DFT results

According to rev-vdW-DF2, trigonal ordered ReS₁.₅Se₀.₅ (space group #156) has a formation energy per atom of -0.35 eV/atom.
According to DFT-PBE, monoclinic ordered Ba₀.₅Sr₀.₅TiO₃ (space group #8) (+3.6% shear deformation between [100] and [010]) has an effective mass of electrons of 0.79 m_e.
According to GLLB-SC, monoclinic Ga₄B₃P₇ (space group #8) (uniaxial strain ε = +1.5% along [001]) has an effective mass of electrons of 0.33 m_e.
According to DFT-PBE, trigonal Bi₂Te (space group #164) ((0001) plane strained biaxially by -0.75%) has an elastic strain energy of 0.275 meV/atom and an average in-plane normal stress (+ tensile, − compressive) of -0.309 GPa.
According to DFT (LDA), orthorhombic TaW₂Mo (space group #47) has an average volume per atom of 15.6 Å3/atom.
At the DFT-PBE level, Zr2GeSiO8 (space group Pmmm) shows a crystallographic density Dx of 5.168 g cm⁻³, a mean nearest-neighbor separation of 1.915 Å, a cell length a of 3.039 Å, a b-axis lattice constant of 6.503 Å, a cell length c of 6.686 Å and an average distance from the Zr site to its 6 nearest neighbors of 2.092 Å.
At the SevenNet-l3i5 (machine-learned potential) level, cubic Ge₇C (space group #215) shows an average volume per atom of 21.0 Å3/atom.
At the DFT-PBEsol level, YSc2Al3N6 (space group C2) shows an effective mass of electrons of 0.34 m_e.